Computed values

| crystal | case | method | remark | result |
|---|---|---|---|---|
| complex of a Si vacancy and added H near the a-SiO2/a-InGaZnO4 heterointerface | z = 1.8 Å into amorphous SiO2, with z = 0 at interface 1 | TASK | one site in one model; a metastable level in HSE06; the passivant doesn't stay bonded at the defect; the defect moves or rebonds away from this site; includes a wider rearrangement of the stack; an unsure charge correction; the same calculation in HSE06 missed its lab check | transition level above valence band of amorphous InGaZnO4 (-1/-2) 2.07 eV; transition level above valence band of amorphous InGaZnO4 (-2/-3) 0.25 eV |
| oxygen interstitial near the heterointerface of an amorphous Al2O3 film on amorphous InGaZnO4 | host a-Al2O3, depth from interface 2: 0.9 Å, bonded neighbors: 2 O at q = +2, 3 Al at q = -2 | HSE06 | one site in one model; not converged with the cell's size; this method missed its lab check | transition level above valence band of amorphous InGaZnO4 (0/-2) 2.21 eV; transition level below conduction band of amorphous InGaZnO4 (0/-2) 0.42 eV; transition level above valence band of amorphous Al2O3 (0/-2) 2.04 eV; transition level below conduction band of amorphous Al2O3 (0/-2) 3.39 eV |